{"formula": "CsNaMg2P2", "sg": "P4mm, no. 99", "xc": "DFT-PBEsol", "E_f [eV per atom]": -0.60}
{"formula": "Mg4CuGa", "sg": "I422, no. 97", "case": "biaxially strained by +3% in the (100) plane, cell otherwise fixed", "xc": "HSE03", "DOS within ~0.2 eV of EF [states/eV per atom]": 0.337, "strain energy [meV atom⁻¹]": 10.77, "avg. in-plane stress (+ = tension) [GPa]": 2.751}
{"formula": "Si5C3", "sg": "R3m, no. 160", "case": "uniaxially strained by -1% along [0001]", "xc": "non-SCC DFTB (tight binding)", "remark": "doubtful: it relaxed to a cell whose proportions differ from the given one's by over 8%", "mean atomic volume [Å³ per atom]": 14.8}
{"formula": "SiSeSF5", "sg": "Cm, no. 8", "xc": "r2SCAN+D4", "DOS within ~0.4 eV of EF [states/eV per atom]": 0.121}